DFT results

We ran HISS + one-dimensional multiphonon theory with HSE06 coupling on Nb(Hf) in baddeleyite-type HfO2 (total magnetic moment 0 μB for q = +1 and 1 μB for q = 0) (remark: other routes probably dominate; such values missed their lab check badly, and real capture can be far faster) and found that its direct non-radiative multiphonon capture cross-section for electrons at 300 K, defect initially in charge state +1 is 1.6e-17 cm².